{"compound": "Si(001)-(2×1) surface terminated with hydrogen except at the reaction site", "system": "band of the Ge-H stretch of GeH bonded to Ge and two Si (one mode per cell) at the reacting site after the step SiH4(g) → SiH3* + H* (at the two atoms of one dimer (bare Ge and bare Ge)), 2.4 nm² supercell", "method": "PBEsol", "remark": "not checked against measurements; the product may have lower forms; rough, from few k-points", "IR intensity per cell summed over both in-plane directions [km/mol]": 33}
{"compound": "low-cristobalite SiO2(101) (single-silanol coverage: 4.9 nm⁻²)", "system": "band of the Si-O stretch of OH bonded to Si (mixed with the motion of the slab's own bonds; the higher in wavenumber of 2 such; one mode per cell) at the reacting site after the step O-H* + SiMe2(NMe2)2 → O-SiMe(NMe2)2* + CH4, 1.6 nm² supercell", "method": "rev-vdW-DF2", "remark": "not checked against measurements; the product may have lower forms", "infrared intensity per cell for polarization perpendicular to the surface [km/mol]": 45}
{"compound": "hydroxylated alpha-Al2O3 (0001) carrying 15.3 × 10¹⁴ bridging OH/cm²", "system": "band of the O-H stretch of hydrogen-bonded OH bonded to two Al (one mode per cell) at the reacting site before the step O-H* + O-HfCl3* → (O)2HfCl2* + HCl (earlier: HfCl4 binds at O-H and loses Cl as HCl), 1.4 nm² supercell", "method": "PBEsol", "remark": "not checked against measurements; rough, from few k-points", "IR intensity per cell summed over both in-plane directions [km/mol]": 720}
{"compound": "β-Si3N4(0001) with NH2 and NH coverages of 6.0 and 6.0 nm⁻²", "system": "band of the wag of NH2 bonded to Hf and Si (one mode per cell) at the reacting site after the step N-H* + Hf(NMe2)4 → N-Hf(NMe2)3* + HNMe2, 1.5 nm² supercell", "method": "PBEsol", "remark": "not checked against measurements; the product may have lower forms; rough, from few k-points", "IR intensity per cell summed over both in-plane directions [km/mol]": 200}
{"compound": "hydroxylated monoclinic HfO2(-111), with 2.3 terminal OH and 2.3 bridging OH per nm²", "system": "band of the antisymmetric Mo-C stretch of C bonded to Mo and O (mixed with the skeletal bend at Hf bonded to seven O; the higher in wavenumber of 2 such; 2 modes per cell) at the reacting site after the step Mo(CO)6 → Mo(CO)5* + CO, 1.3 nm² cell", "method": "rev-vdW-DF2", "remark": "not checked against measurements; the product may have lower forms", "infrared intensity per cell for polarization perpendicular to the surface [km/mol]": 7.2}